Simulation summary

When the ledge along [010] on the (100)-oriented surface of Cu (copper) (Fm-3m, no. 225) (unreconstructed, one layer high) is calculated with LDA on rescaled PBEsol geometries (remark: not checked against measurements; not resolved from the numerical error), the step-step repulsion coefficient A (in an energy per length of A/w² for terraces of width w) is 91 meV Å. We ran DFT-PBEsol on the step along [1-11] on the (110) surface of MoSi2 (C11b structure, unreconstructed, one layer high) (remark: not checked against measurements; not resolved from the numerical error) and found that its step-step repulsion coefficient A (in an energy per length of A/w² for terraces of width w) is 64 meV Å. When the [11-2]-oriented open step edge on the (111) face of Pt (platinum) (Fm-3m, no. 225) (unreconstructed, one layer high) is calculated with DFT-PBEsol (remark: not checked against measurements; fitted to a few narrow terraces), the step-step repulsion coefficient A (in an energy per length of A/w² for terraces of width w) is 1424 meV Å.